Simulation summary

Q: What does RPBE//rev-vdW-DF2 give for the reaction Pt(MeCp)(CH3)3* → Pt(MeCp)(CH2)(CH3)2* + H* on Pt(111) (remark: this method puts whole depositions too far uphill)?
A: The reaction energy with each species adsorbed separately is -0.49 eV.

Q: What does optB88-vdW//rev-vdW-DF2 give for the dissociation of Rh(acac)2* into Rh(CH$_3$C(O)CHC(CH$_2$)O)(acac)* and H* on the Rh(111) surface (acac: acetylacetonate) (remark: this method puts whole depositions too far uphill)?
A: The reaction energy with each species adsorbed separately is -0.36 eV.

Q: What does r²SCAN+rVV10//rev-vdW-DF2 give for SiI$_3$N(CH$_3$)$_2$* → N(CH$_3$)$_2$* + SiI$_3$* on the Si-terminated ZrSi$_2$(021) surface (c < a < b) (remark: not checked against measurements)?
A: The reaction energy with each species adsorbed separately is -1.50 eV.

Task: estimate the r²SCAN+rVV10//rev-vdW-DF2 result for F transfer from adsorbed SiClF$_2$ to the Si/Ti-terminated C54-TiSi$_2$(131) surface (unit cell with a < b < c) to give SiClF* and F* (remark: not checked against measurements).
Answer: reaction energy with each species adsorbed separately -0.43 eV

Task: estimate the rev-vdW-DF2//r²SCAN+rVV10 result for the reaction O-H* + Si3H8 → O-SiH(SiH3)2* + H2 on a-Al$_2$O$_3$ slab with 7.2 surface OH per nm² (1.11 nm² supercell) (remark: not checked against measurements; one patch of a glass that a learned potential made; other bonds change too; the slab has a lower form).
Answer: E(adsorbed products) − E(separated reactants) -0.70 eV, reaction energy from the separated reactants to the separated products -0.61 eV and desorption energy E$_{des}$ of the gas-phase product 0.09 eV

Task: estimate the rev-vdW-DF2//r²SCAN+rVV10 result for the reaction AsH3 → AsH2* + H* (opening one of the surface's Si-Si bonds) on Si(100)-2×1:Cl, with a single Cl on every dimer atom (1.18 nm² supercell) (remark: not checked against measurements).
Answer: E(adsorbed products) − E(separated reactants) 0.32 eV

Q: What does optB88-vdW//rev-vdW-DF2 give for the decomposition of surface-bound C$_2$H$_6$ to surface-bound C$_2$H$_5$ and hydrogen adatom on Ru(10$\bar{1}$1) (remark: not checked against measurements)?
A: The reaction energy with each species adsorbed separately is -0.31 eV.

Q: What does RPBE//r²SCAN+rVV10 give for the etch step *NbCl3 + *Cl → NbCl4(g) (the Nb is an adatom, and takes Cl from the terrace) on Nb(110) with 4.9 Cl per nm² on its terrace (1.23 nm² cell) (remark: not checked against measurements)?
A: The ΔE$_{rxn}$ (to adsorbed products) is 0.43 eV and the reaction energy to the adsorbed product in its lowest form found is -0.05 eV.

Q: What does r²SCAN on r²SCAN+rVV10 geometries give for the reaction Ta-O + H2 → Ta-H + H-O of one molecule with one Ta-O bond in vitreous Ta$_2$O$_5$ (one scissile bond of 1.92 Å selected for a low-lying transition state, with 5 O around the target Ta and 2 Ta around the leaving O, whose other bond is at 132° to it) (remark: the same calculation in r2SCAN+rVV10 missed its lab check on reaction energies; a learned potential made the glass; the search is unsure in glasses with a metal; reducing the cations instead may be far more favourable; the attacked bond doesn't fully break)?
A: The product-state energy with the free molecule plus empty glass as the zero of energy (negative = more stable) is 0.59 eV.

Q: What does rev-vdW-DF2//r²SCAN+rVV10 give for the reaction O-H* + HfCp(OMe)3 → O-Hf(C5H5)(OMe)2* + MeOH (HfCp(OMe)3 = (cyclopentadienyl)trimethoxohafnium) on model of the native oxide film on cobalt, wurtzite CoO(0001) with bridging OH at a surface density of 5.7 nm⁻² (1.40 nm² supercell) (remark: not checked against measurements; this method nearly closes the oxide's gap)?
A: The E(adsorbed products) − E(separated reactants) is -1.51 eV, the reaction energy from the separated reactants to the separated products is -0.82 eV and the desorption energy E$_{des}$ of the gas-phase product is 0.68 eV.

Q: What does optB88-vdW//rev-vdW-DF2 give for NH$_2$NH(ads) → NH$_2$(ads) + NH(ads) on Cu(111) (remark: not checked against measurements)?
A: The reaction energy with each species adsorbed separately is -0.63 eV.

Q: What does r²SCAN+rVV10//rev-vdW-DF2 give for the reaction SiF3N(CH3)2* → SiF2N(CH3)2* + F* on Si-terminated PtSi(011) (axes b < a < c) (remark: not checked against measurements)?
A: The reaction energy with each species adsorbed separately is -1.25 eV.

Q: What does RPBE//rev-vdW-DF2 give for the conversion of Al(CH$_3$CH(CH$_2$)CH$_3$)2* and TiF$_4$* to Al(CH$_3$CH(CH$_2$)CH$_3$)2F* and TiF$_3$* on aluminum-terminated γ-TiAl(110) (remark: this method puts whole depositions too far uphill; may include the slab's own magnetism)?
A: The reaction energy with each species adsorbed separately is 0.38 eV.

Task: estimate the RPBE//rev-vdW-DF2 result for the reaction cyclo[CH2CH2CH2CH2CH]* → cyclo[CH2CH2CH2CHCH]* + H* on Si-terminated HfSi(210) (axes b < c < a) (remark: not checked against measurements).
Answer: reaction energy with each species adsorbed separately 0.01 eV

Task: estimate the HSE06-D3(BJ)//r²SCAN+rVV10 result for the reaction H* + H* → H2(g) (recombinative desorption) at facing atoms of two dimer rows (Si-H and Ge-H) on H-covered Si(001)-2×1 (2.36 nm² surface cell) (remark: not checked against measurements).
Answer: reaction energy with products at infinite separation 2.09 eV

Q: What does HSE06-D3(BJ)//r²SCAN+rVV10 give for the reaction OH* + aniline → NHPh* + H2O on a-InGaZnO$_4$ slab with 6.9 surface OH per nm² (1.16 nm² supercell) (remark: not checked against measurements; one patch of a glass that a learned potential made; the slab has a lower form)?
A: The E(adsorbed products) − E(separated reactants) is -0.81 eV.

Task: estimate the optB88-vdW//r²SCAN+rVV10 result for the reaction O-[C4H12NSi]* + MoO2Br2 → O-MoOBr2(O[C4H12NSi])* at a full inhibitor layer of bis(dimethylamino)dimethylsilane (bound by SiMe2(NMe2)2 + H* → SiC4H12N* + C2H7N; 2.1 per nm²), less one molecule per cell, on a-SiO$_2$ slab with 4.1 surface OH per nm² (1.45 nm² supercell) (remark: not checked against measurements; one patch of a glass that a learned potential made; the reference layer relaxed to a lower form; the slab has a lower form).
Answer: E(adsorbed products) − E(separated reactants) -0.63 eV

Task: estimate the RPBE//rev-vdW-DF2 result for the reaction HCl* + O* → OH* + Cl* on Mo(321) (remark: not checked against measurements).
Answer: reaction energy with each species adsorbed separately -2.13 eV

Q: What does rev-vdW-DF2//r²SCAN+rVV10 give for the reaction [C2H3O2]* + Ru(C6H6)(chd) → [C2H3O2]Ru(C6H6)* + chd (Ru(C6H6)(chd) = (benzene)(1,3-cyclohexadiene)ruthenium) at a full inhibitor layer of acetic acid (bound by AcOH → C2H3O2* + ½ H2; 5.6 per nm²) on bare TiN(100) (1.78 nm² cell) (remark: not checked against measurements; a spectator ligand has slipped on or left its metal)?
A: The E(adsorbed products) − E(separated reactants) is 3.12 eV and the reaction energy from the separated reactants to the separated products is 3.53 eV.

Task: estimate the r²SCAN+rVV10//rev-vdW-DF2 result for Si$_3$H$_8$(ads) → SiH$_3$SiH$_2$SiH$_2$(ads) + H(ads) on Si-terminated tetragonal WSi$_2$(112) (remark: not checked against measurements).
Answer: reaction energy with each species adsorbed separately -1.45 eV

Task: estimate the rev-vdW-DF2 result for the reaction Al(CH3CH(CH2)CH3)2(iPr-amd)* → Al(CH3CH(CH2)CH3)2* + iPr-amd* on Al-terminated θ-CuAl2(001) (iPr-amd: N,N'-diisopropylacetamidinate) (remark: this method puts whole depositions too far uphill).
Answer: reaction energy with each species adsorbed separately -0.32 eV

Task: estimate the optB88-vdW//rev-vdW-DF2 result for the reaction TiCp2* → Ti(cyclo[CCHCHCHCH])(Cp)* + H* on Al-terminated Al3Ti(110) (remark: this method puts whole depositions too far uphill; a bond is so stretched that an adsorbate may be little more than its pieces).
Answer: reaction energy with each species adsorbed separately -0.33 eV

Q: What does RPBE//rev-vdW-DF2 give for the reaction Co(Me-amd)* + H* → Co* + HMe-amd* on Al/Co-terminated CoAl(110) (HMe-amd: N,N'-dimethylacetamidine, Me-amd: N,N'-dimethylacetamidinate) (remark: this method puts whole depositions too far uphill; may include the slab's own magnetism; the program warned about an electronic state)?
A: The reaction energy with each species adsorbed separately is 0.42 eV.

Task: estimate the RPBE//rev-vdW-DF2 result for the elementary step *Si$_3$H$_8$ → *SiH$_3$SiH$_2$SiH$_2$ + *H on tetragonal-phase MoSi$_2$(110) with mixed Mo/Si termination (remark: not checked against measurements; an adsorbate has partly split; a bond is so stretched that an adsorbate may be little more than its pieces).
Answer: reaction energy with each species adsorbed separately -0.07 eV

Task: estimate the r²SCAN+rVV10 result for the etch step (*N)2SiF2 + COF2(g) → (*N)SiF3 + *N(COF) (COF2 breaking the Si-N back bond; once the site has reacted with 1 HF; the site also has a dative bond to *NH2) on β-Si3N4(0001) with 6.0 NH2 and 6.0 NH per nm² (1.50 nm² cell) (remark: not checked against measurements; other bonds change too).
Answer: reaction energy ΔE at the best site identified (product minus isolated reactants) -0.95 eV

Task: estimate the RPBE//rev-vdW-DF2 result for the reaction Ir(cod)* + O* → Ir(cyclo[CCH2CH2CHCHCH2CH2CH])* + OH* on Ir(211) (cod: 1,5-cyclooctadiene) (remark: this method puts whole depositions too far uphill).
Answer: reaction energy with each species adsorbed separately -0.29 eV

Task: estimate the optB88-vdW//r²SCAN+rVV10 result for the reaction nPrCOOH → C4H7O2* + H* (by O-H scission; nPrCOOH = butanoic acid) on a-HfO$_2$ slab with 6.7 surface OH per nm² (1.19 nm² supercell) (remark: not checked against measurements; one patch of a glass that a learned potential made; other bonds change too).
Answer: E(adsorbed products) − E(separated reactants) -1.63 eV

Q: What does rev-vdW-DF2 give for *SiH$_3$F → *SiH$_3$ + *F on TaSi$_2$(10$\bar{1}$2) (Si-terminated) (remark: not checked against measurements)?
A: The reaction energy with each species adsorbed separately is -0.01 eV.

Task: estimate the RPBE//rev-vdW-DF2 result for the reaction NH* → H* + N* on Al/Ni-terminated NiAl(110) precovered with 10.7 O per nm² (0.94 nm² cell) (remark: not checked against measurements; the surface itself rearranges; the layer rearranges into a higher form than its reference, and a lower one may exist).
Answer: reaction energy with each species adsorbed separately 0.20 eV

Task: estimate the rev-vdW-DF2//r²SCAN+rVV10 result for the etch step *WO2 + *Cl → WO2Cl(g) (the W is an adatom, and takes Cl from the terrace) on (110) surface of tungsten carrying 0.9 Cl per nm² on the terrace (1.13 nm² surface cell) (remark: not checked against measurements).
Answer: ΔE$_{rxn}$ (to adsorbed products) 0.69 eV and reaction energy to the adsorbed product in its lowest form found 0.63 eV

Q: What does rev-vdW-DF2 on r²SCAN+rVV10 geometries give for the reaction Si-OH + HCl → Si-Cl + H2O of one molecule with one Si-OH bond in amorphous SiO2 with one OH group to six Si (modelled as Si36O75H6) (at one 1.62 Å bond picked as typical, with the attacked Si bonded to 4 O, and the leaving O to 1 H and 1 Si at an angle of 114° to the bond) (remark: the same calculation in r2SCAN+rVV10 missed its lab check on reaction energies; the glass is a bond-switching model)?
A: The net reaction energy (zero at infinitely separated molecule and glass, byproduct evolved as free gas, exothermic negative) is 0.30 eV.

Q: What does optB88-vdW//rev-vdW-DF2 give for Al(Me-amd)(C$_2$H$_5$)* → Al(C$_2$H$_5$)* + Me-amd* on Al/Ir-terminated IrAl(110) (Me-amd: N,N'-dimethylacetamidinate) (remark: this method puts whole depositions too far uphill)?
A: The reaction energy with each species adsorbed separately is 0.09 eV.